First-principles data

Within r2SCAN, Y2Sc3N5 [I4/mmm] (remark: without LO-TO splitting) is found to have a highest optical phonon frequency at Γ of 653 1/cm.